{"formula": "triclinic RhHf7V7W5O48", "sg": "P1", "xc": "r2SCAN", "E_form [eV atom⁻¹]": -2.8}
{"formula": "Hf(CN2)Cl2", "sg": "Cmmm", "xc": "r2SCAN", "E_form [eV atom⁻¹]": -1.1}
{"formula": "tetragonal Pr2VO4(AsO4)", "sg": "I-4m2", "xc": "r2SCAN", "E_form [eV atom⁻¹]": -2.9}
{"formula": "orthorhombic Sr14Ni7O27", "sg": "Immm", "xc": "r2SCAN", "E_form [eV atom⁻¹]": -2.2}
{"formula": "orthorhombic Rb9Sc8O16", "sg": "Cmmm", "xc": "r²SCAN+rVV10", "E_form [eV atom⁻¹]": -2.8}
{"formula": "triclinic Hf15WO32", "sg": "P1", "xc": "r2SCAN", "E_form [eV atom⁻¹]": -3.7}
{"formula": "tetragonal ZnV7O16", "sg": "P-4", "xc": "r²SCAN+U", "E_form [eV atom⁻¹]": -2.3}
{"formula": "YSiTe3", "sg": "R-3", "xc": "r²SCAN+D4", "E_form [eV atom⁻¹]": -0.9}
{"formula": "Sr8O7(O2)", "sg": "Pmma", "xc": "r2SCAN", "E_form [eV atom⁻¹]": -2.8}
{"formula": "tetragonal NaGaSe2", "sg": "I4/mcm", "xc": "r2SCAN", "E_form [eV atom⁻¹]": -1.0}
{"formula": "Sc3In(AsO4)4", "sg": "P-4m2", "xc": "r2SCAN", "E_form [eV atom⁻¹]": -2.2}
{"formula": "Pd5Pb3", "sg": "C2/c", "xc": "r2SCAN", "E_form [eV atom⁻¹]": -0.3}